Simulation summary

DFT (PBEsol) predicts that chalcopyrite copper aluminum ditelluride (-0.8% [100] uniaxial strain) has a mh* (harmonic average over directions) of 0.261 m0, a strain energy Es of 0.257 meV per atom and a uniaxial stress (+ tensile, − compressive) of -0.360 GPa.
r2SCAN+D3(BJ) gives C4H4N6S2 [C2/c] (at 4 GPa) a mh* (harmonic average over directions) of 2.104 m0.
SOGGA11 predicts that TiSOCl6 [P-1] (ε_biax = -3% in the (001) plane) has a mh* (harmonic average over directions) of 2.830 m0.
OFR2 gives Rb2SrF2I2 [I4/mmm] (in the unit cell of Rb2CaF2I2) a mh* (harmonic average over directions) of 0.987 m0.
HSE06+D3 gives C9H6FNO3Te [P-1] (remark: doubtful) a mh* (harmonic average over directions) of 2.981 m0.
r2SCAN-L predicts that Mg2HgZn2S5 [I-4m2] has a mh* (harmonic average over directions) of 0.642 m0.
AM05 gives YBO2Se [Cmc21] (remark: doubtful) a mh* (harmonic average over directions) of 0.701 m0.
mBJ gives digallium pentatelluride (Ga2Te5) [I4/m] (+3% uniaxial deformation along [100], cell otherwise fixed) (remark: doubtful) a mh* (harmonic average over directions) of 0.515 m0.
r2SCAN+D3(BJ) gives CsRbCa2As2 [P4mm] a mh* (harmonic average over directions) of 1.016 m0.
r2SCAN meta-GGA gives SrMg2Ta2O8 [R3m] (remark: doubtful) a mh* (harmonic average over directions) of 2.430 m0.
rSCAN gives Pb3ZrTi2O9 [P4/mmm] a mh* (harmonic average over directions) of 0.465 m0.
r2SCAN+D3(BJ) gives SrCuSeF [P4/nmm] a mh* (harmonic average over directions) of 0.762 m0.
GLLB-SC predicts that AgNCO [P21/m] (remark: doubtful) has a mh* (harmonic average over directions) of 1.675 m0.
r2SCAN+D3(BJ) gives NaNbS2 [P-6m2] (-3% biaxial strain in the (0001) plane) (remark: doubtful) a mh* (harmonic average over directions) of 0.595 m0.
mTASK predicts that Be2Zn3S5 [R3m] has a mh* (harmonic average over directions) of 0.567 m0.
r2SCAN+D3(BJ)+SOC predicts that Na5NpO6 [C2/m] (ε_biax = +2.25% in the (100) plane) (remark: doubtful) has a mh* (harmonic average over directions) of 6.538 m0.
OFR2 gives Cd2Ge3O8 [C2/m] (remark: doubtful) a mh* (harmonic average over directions) of 1.885 m0.
r2SCAN meta-GGA gives C4H7I2NTe2 [Cc] (+1.2% uniaxial strain along [001]) a mh* (harmonic average over directions) of 2.980 m0, a strain energy Es of 0.074 meV per atom and a uniaxial stress (+ tensile, − compressive) of 0.113 GPa.
r2SCAN+rVV10 predicts that Mg3Ga2O6 [R3m] (in the unit cell of Mg3In2O6) (remark: doubtful) has a mh* (harmonic average over directions) of 3.295 m0.
AM05 predicts that In3Al3P4As2 [P3m1] has a mh* (harmonic average over directions) of 0.247 m0.
r2SCAN meta-GGA predicts that SrPtO3 [Imma] has a mh* (harmonic average over directions) of 1.687 m0.
PBEsol+D3(BJ) gives Lu2SSe2 [C2/m] (C2/m configuration) a mh* (harmonic average over directions) of 0.348 m0.
r2SCAN meta-GGA gives Cd2Zn3STe4 [R3m] a mh* (harmonic average over directions) of 0.250 m0.
TASK predicts that Hf2SnS4Se2 [P3m1] has a mh* (harmonic average over directions) of 0.385 m0 and a median optical transition energy E_med of 6.148 eV.